Simulation summary

## clean W(110), C atom (in C5H13O2Si; bonded to 3 H and O; one of 2 alike) of reacted Si(nPr)(OMe)3 (split into C5H13O2Si (on W) and CH3O (on W)), coverage 0.67 per nm²
RPBE ΔSCF on r2SCAN+rVV10 geometries results
remark: not checked against measurements; other products may be lower
core-level C 1s binding-energy shift (relative to C bonded to 3 H and O in gaseous Si(nPr)(OMe)3, a mean over 3 such atoms, after adding the adsorbate-free surface's work function): -1.05 eV

## amorphous Al2O3 with 7.2 OH groups/nm², C atom (bonded to 2 H and 2 C; C-C 1.52 to 1.53 Å) of intact adsorbed BuPO3H2, coverage 0.45 per nm²
r2SCAN ΔSCF on r2SCAN+rVV10 geometries results
remark: not checked against measurements; one small patch, and a learned potential made the glass; the surface is metastable, as it has a lower form
core-level C 1s binding-energy shift (relative to C bonded to 2 H and 2 C in gaseous BuPO3H2, 1.52 and 1.52 Å from its heavy neighbours): -0.68 eV
initial-state part of the C 1s shift (relative to C bonded to 2 H and 2 C in gaseous BuPO3H2, 1.52 and 1.52 Å from its heavy neighbours): 0.14 eV
final-state (screening) part of the C 1s shift (relative to C bonded to 2 H and 2 C in gaseous BuPO3H2, 1.52 and 1.52 Å from its heavy neighbours): -0.82 eV

## distorted, bare (100) slab of cubic TaN, C atom (bonded to H, C and S, and to Ta of the surface; one of 2 alike) of intact adsorbed thiophene, coverage 0.65 per nm²
PBEsol ΔSCF on r2SCAN+rVV10 geometries results
remark: not checked against measurements; the thin slab distorts; the surface is metastable, as it has a lower form; the slab is probably too thin, so it may be 0.4 eV off
core-level C 1s binding-energy shift (relative to C bonded to H, C and S in gaseous thiophene, after adding the adsorbate-free surface's work function): -2.63 eV

## α-cristobalite SiO2(101) surface with 4.9 single silanol groups per nm², C atom (in a molecule with no bond to the surface; bonded to N and 3 C; one of 2 alike) of intact adsorbed W(NtBu)2(NMe2)2, coverage 0.61 per nm²
PBEsol ΔSCF on r2SCAN+rVV10 geometries results
remark: not checked against measurements
core-level C 1s binding-energy shift (relative to C bonded to N and 3 C in gaseous W(NtBu)2(NMe2)2): 0.25 eV